DFT results

Within HSE06, N_O near the SiO$_2$/Al$_{0.25}$Ga$_{0.75}$N polar-face interfaces (1.1 Å inside a-SiO$_2$, from interface 1, the metal face (0001) of Al$_{0.25}$Ga$_{0.75}$N against SiO$_2$, site with 1 Al + 1 Si neighbours) (remark: one site in one model) is found to have a net spin moment, q = +3 of 0.00 Bohr magnetons, a closest-neighbor bond length of the N atom, to O, charge state +3 of 1.207 Å and an IAO charge of the N atom, charge state +3 of -0.10 e.
P-on-In substitution close to the interface of a pseudomorphic In$_{0.5}$Ga$_{0.5}$As layer on InP(001) (1.0 Å deep in InP from interface 1, site coordinated by 2 As and 2 P) was studied in HSE06 (remark: one site in one model), where its net spin moment, q = +2 equals 0.00 Bohr magnetons, its d(P–P), shortest bond of the P atom, q = +2 equals 2.252 Å and its IAO charge of the P atom, charge state +2 equals 0.39 e.
a C dangling bond (backed by three Si, a C adatom over a second-layer C) with added Cl near the interface of SiO2 on the polar faces of 4H-SiC (0.4 Å deep in amorphous SiO$_2$ measured from interface 1, SiO$_2$ on the (0001) Si face of 4H-SiC) was studied in HSE06 (remark: one site in one model; the passivant also bonds to other atoms; the defect moves or rebonds away from this site), where its net spin moment, q = +2 equals 0.00 Bohr magnetons, its closest-neighbor bond length of the Cl atom, to C, charge state +2 equals 1.828 Å and its IAO charge of the Cl atom, charge state +2 equals 0.22 e.
Within HSE06, a Si dangling bond (backed by three Si) with Al in place of the Si near the interface of SiO2 on Si0.75Ge0.25(001) strained to Si (0.8 Å deep in Si$_{0.75}$Ge$_{0.25}$, measured from interface 2) (remark: one site in one model) is found to have a net spin moment, q = 0 of 0.00 Bohr magnetons, a closest-neighbor bond length of the Al atom, to Si, charge state 0 of 2.396 Å and an IAO charge of the Al atom, charge state 0 of 0.28 e.
Within HSE06, Ga on As's site near the interface of Al2O3 on As-terminated GaAs(001) (6.5 Å into the GaAs from interface 2, the lower As-terminated (001) face of GaAs against Al2O3, at a site bonded to 4 Ga) (remark: one site in one model) is found to have a net spin moment, q = 0 of 0.00 Bohr magnetons, a d(Ga–Ga), shortest bond of the Ga atom, q = 0 of 2.399 Å and an IAO charge of the Ga atom, charge state 0 of -0.14 e.
Within HSE06, an N dangling bond (backed by two Si) with added OH near the interface of Si4O5N2 on Si(001) (depth in a-Si$_4$O$_5$N$_2$ = 4.5 Å, relative to interface 2) (remark: one site in one model) is found to have a net spin moment, q = 0 of 0.00 Bohr magnetons.
As on Ga's site with added H near the interface of Al2O3 on As-terminated In0.5Ga0.5As(001) (2.3 Å deep in In$_{0.5}$Ga$_{0.5}$As, interface 1, top As-terminated In$_{0.5}$Ga$_{0.5}$As(001)/Al$_2$O$_3$ interface) was studied in HSE06 (remark: one site in one model), where its net spin moment, q = 0 equals 1 Bohr magnetons and its maximum on-site spin moment from Hirshfeld partitioning, on As, charge state 0 equals 0.25 Bohr magnetons.
N substituting for O near the a-Al$_2$O$_3$/a-InGa$_3$Zn$_2$O$_8$ interface (z = 1.1 Å into a-InGa$_3$Zn$_2$O$_8$ (z = 0 at interface 1), bonding neighbors: 2 Ga, 1 In) was studied in HSE06 (remark: one site in one model), where its net spin moment, q = +5 equals 0.00 Bohr magnetons, its closest-neighbor bond length of the N atom, to O, charge state +5 equals 1.231 Å and its IAO charge of the N atom, charge state +5 equals 0.40 e.
Within HSE06, Re adsorbed on free-standing single-layer 2H-WS$_2$ (remark: the same atoms are lower as another defect; such sites, shapes and spins missed their lab check) is found to have a net spin magnetic moment (q = +1) of 6 Bohr magnetons, a d(Re–S) to the nearest neighbour at q = +1 of 2.70 Å, a height of the Re atom above the outermost atomic plane (q = +1) of 1.97 Å, a net atomic charge of Re from Bader analysis, charge state +1 of 0.70 e, a net spin magnetic moment (q = 0) of 3 Bohr magnetons and a d(Re–S) to the nearest neighbour at q = 0 of 2.23 Å.
an N vacancy decorated with 2 H atoms in the interfacial region of Si$_3$N$_4$ on Si(001) (depth in a-Si$_3$N$_4$ = 0.3 Å, relative to interface 1) was studied in HSE06 (remark: one site in one model; the passivant doesn't stay bonded at the defect), where its net spin moment, q = +2 equals 1 Bohr magnetons and its maximum on-site spin moment from Hirshfeld partitioning, on Si, charge state +2 equals 0.46 Bohr magnetons.